orthorhombic AlGaN2 in Pna21, No. 33, temperature: 600, bands: hse06, carriers: holes, doping: 19 / strained cells' levels (r2SCAN, without spin-orbit coupling) / DP constant for holes 3.1 eV
In2AsP in P-4m2 / strained cells' levels (r2SCAN, without spin-orbit coupling) / DP constant for holes 2.3 eV
tetragonal AgKSe in P4/nmm, No. 129 / strained cells' levels (r2SCAN, without spin-orbit coupling) / DP constant for holes 1.3 eV
trigonal CdMgSTe in P3m1, No. 156 / strained cells' levels (r2SCAN, without spin-orbit coupling) / DP constant for holes 3.0 eV
monoclinic HfSe4Te in P2/m, No. 10 / strained cells' levels (r2SCAN, without spin-orbit coupling) / DP constant for holes 2.7 eV
tetragonal AlInLi2Te4 in I-4, No. 82 / strained cells' levels (r2SCAN, without spin-orbit coupling) / DP constant for holes 1.0 eV
SnP2Se6 in R3 / strained cells' levels (r2SCAN, without spin-orbit coupling) / DP constant for holes 1.5 eV
Mg3ZnO4 in Pmn21 / strained cells' levels (r2SCAN, without spin-orbit coupling) / DP constant for holes 2.0 eV
monoclinic S2Sc2Se in C2/m, No. 12, temperature: 300, bands: hse06, carriers: holes, doping: 19 / strained cells' levels (r2SCAN, without spin-orbit coupling) / DP constant for holes 2.0 eV
tetragonal BaSSe2 in P-421m, No. 113 / strained cells' levels (r2SCAN, without spin-orbit coupling) / DP constant for holes 2.1 eV
tetradymite-type Bi2Te2Se in R-3m / strained cells' levels (r2SCAN, without spin-orbit coupling) / DP constant for holes 4.5 eV
orthorhombic GeSe2 in Fdd2, No. 43 / strained cells' levels (r2SCAN, without spin-orbit coupling) / DP constant for holes 0.7 eV
tetragonal N2OSr3Zn in P4/mmm, No. 123 / strained cells' levels (r2SCAN, without spin-orbit coupling) / DP constant for holes 2.4 eV
In4SnS8 in R3m / strained cells' levels (r2SCAN, without spin-orbit coupling) / DP constant for holes 1.5 eV
orthorhombic HgTe3Zn2 in Imm2, No. 44, temperature: 600, bands: hse06, carriers: holes, doping: 19 / strained cells' levels (r2SCAN, without spin-orbit coupling) / DP constant for holes 2.5 eV
rhombohedral In2STe2 in R3m, No. 160, temperature: 600, bands: hse06, carriers: holes, doping: 19 / strained cells' levels (r2SCAN, without spin-orbit coupling) / DP constant for holes 3.5 eV
rhombohedral Cd4HgS5 in R3m, No. 160 / strained cells' levels (r2SCAN, without spin-orbit coupling) / DP constant for holes 2.2 eV
orthorhombic K2PtSe2 in Immm, No. 71 / strained cells' levels (r2SCAN, without spin-orbit coupling) / DP constant for holes 1.1 eV
orthorhombic Ca3O7Sn2 in Cmc21, No. 36 / strained cells' levels (r2SCAN, without spin-orbit coupling) / DP constant for holes 2.4 eV
monoclinic Cu2Ga2SSe3 in C2, No. 5 / strained cells' levels (r2SCAN, without spin-orbit coupling) / DP constant for holes 1.8 eV
wurtzite-stannite Cu2CdGeS4 in Pmn21 / strained cells' levels (r2SCAN, without spin-orbit coupling) / DP constant for holes 1.7 eV
orthorhombic GeS / strained cells' levels (r2SCAN, without spin-orbit coupling) / DP constant for holes 2.0 eV
orthorhombic Mg4SSe2Te in Pmn21, No. 31, temperature: 600, bands: hse06, carriers: holes, doping: 19 / strained cells' levels (r2SCAN, without spin-orbit coupling) / DP constant for holes 2.0 eV
tetragonal BO4Ta in I41/amd, No. 141 / strained cells' levels (r2SCAN, without spin-orbit coupling) / DP constant for holes 0.9 eV
tetragonal CdIn2P4Sn in I-42m, No. 121, temperature: 300, bands: hse06, carriers: holes, doping: 19 / strained cells' levels (r2SCAN, without spin-orbit coupling) / DP constant for holes 1.6 eV
tetragonal InNaTe4Zn2 in I-42m, No. 121 / strained cells' levels (r2SCAN, without spin-orbit coupling) / DP constant for holes 1.1 eV
kesterite-type Ag2GeS4Zn / strained cells' levels (r2SCAN, without spin-orbit coupling) / DP constant for holes 2.4 eV
monoclinic AlGa2Te3 in C2/m, No. 12 / strained cells' levels (r2SCAN, without spin-orbit coupling) / DP constant for holes 1.8 eV
orthorhombic Bi2CaO9Ta2 / strained cells' levels (r2SCAN, without spin-orbit coupling) / DP constant for holes 1.7 eV
triclinic BrF3RbSb in P-1, No. 2 / strained cells' levels (r2SCAN, without spin-orbit coupling) / DP constant for holes 1.1 eV
monoclinic S4SiSr2 in P21, No. 4, temperature: 600, bands: hse06, carriers: holes, doping: 19 / strained cells' levels (r2SCAN, without spin-orbit coupling) / DP constant for holes 2.8 eV
orthorhombic GeLi2MgO4 in Pmn21, No. 31 / strained cells' levels (r2SCAN, without spin-orbit coupling) / DP constant for holes 2.5 eV